First-principles data

scandium lithium silver telluride (Sc2LiAgTe4) (Ima2, #46) | r²SCAN | reciprocal of the direction-averaged inverse hole effective mass 0.465 m₀
RbFeCl3 (Pm-3m), +0.75% uniaxial strain along [001] | PET-OMat-S (machine-learned potential) | volume per atom 25.1 Å3/atom
Ba4SnGe3O12 (P1, #1), (001) biaxial strain, ε = -1% | PET-OMAD-S (machine-learned potential) | volume per atom 17.0 Å3/atom
Ba4PtP (P2/m) | GGA-PBEsol | N(E) within ~0.2 eV of EF 0.677 states/eV per atom
indium antimonide (InSb) (Cmcm, #63), (010) biaxial strain, ε = +0.5% | r²SCAN | N(E) within ~0.4 eV of EF 0.381 states/eV per atom | ΔE vs. the undeformed cell 0.407 meV/atom | half-trace of the in-plane stress tensor (compression negative) 0.351 GPa
Ge4RuP4 (P1, #1), -1.5% strain applied along the [100] axis | HSE | lattice constant a 4.988 angstrom | cell length b 5.768 angstrom | lattice constant c 6.336 angstrom | D_calc 5.333 g cm⁻³ | mean nearest-neighbor separation 2.330 angstrom | shortest P–neighbor distance in the first coordination shell 2.290 angstrom
WNb2S4Se2 (P3m1, #156), +4.5% (0001) biaxial strain, out-of-plane dimension fixed | rev-vdW-DF2 | N(E) within ~0.2 eV of EF 0.732 states/eV per atom | ΔE vs. the undeformed cell 52.26 meV/atom | half-trace of the in-plane stress tensor (compression negative) 8.582 GPa
Mg6TiO8 (Fm-3m) | CAM-B3LYP (remark: without LO-TO splitting) | highest Γ-point phonon frequency 702 cm⁻¹
tetragonal SrCuO2 | PBEsol+SOC | N(E) within ~0.2 eV of EF 0.183 states/eV per atom
MgB2O4 (I4/m, #87) | r²SCAN (remark: doubtful) | reciprocal of the direction-averaged inverse hole effective mass 4.835 m₀
YAu2Sn2 intermetallic (P4/nmm, #129) | AM05 | N(E) within ~0.2 eV of EF 0.315 states/eV per atom
C3Si7 (Cm), +2.4% biaxial strain in the (001) plane | MEAM (force field) | volume per atom 14.6 Å3/atom
ordered Sn0.5Ge0.5O (Pc, #7) | rev-vdW-DF2 | volume per atom 17.8 Å3/atom
In2Al5P5Sb2 (R3m, #160) | MACE-MPA-0 (machine-learned potential) | elastic modulus C44 27.89 GPa | Hill-averaged Poisson ratio 0.315 | hardness (Vickers, empirical estimate) 4.672 GPa | isotropic aggregate VP 5.587 km s⁻¹ | polycrystalline transverse sound velocity 2.906 km s⁻¹ | Debye temperature derived from elastic moduli 332.5 K
iron cobalt nickel silicide (Fe2Co5Ni2Si) (P4/mmm, #123) | GGA-PBEsol (remark: doubtful) | ΔHf 0.03 eV/atom
ZrPd5Ag2 (I4/mmm) | LAK | N(E) within ~0.2 eV of EF 0.375 states/eV per atom
Zr5Ti3Co2Ag6 (I4mm), at 5 GPa | PBEsol+DMFT | maximum PM-phase persistent d-shell moment 0.384 μB | max. d-shell μ_inst 1.713 μB | m*/m_band 1.257
cubic CaVO3 (Pm-3m, #221) | r²SCAN+rVV10 | volume per atom 10.7 Å3/atom
tantalum tungsten boride (TaWB) (P4/mbm, #127) | DFT-LDA | N(E) within ~0.4 eV of EF 0.412 states/eV per atom
Ti3SbO2 (P-3m1, #164), at 9 gigapascals | r²SCAN | volume strain εV -4.685 %
Zr3IrCoNiAl3 (P-62c) | mBEEF | ΔHf -0.79 eV/atom
half-Heusler VCoSb, tetrahedral spin order | GGA-PBEsol | maximum atom-resolved spin moment 0.980 μB | E − E(FM start) 54.51 meV per V atom
K3ClBr2 (P-3m1, #164) | TPSS | calculated Eg (direct) 4.881 eV
barium strontium calcium sulfide (BaSr2CaS4) (Cmmm, #65), (001) biaxial strain, ε = -1% | DFT-LDA | calculated Eg (direct) 2.052 eV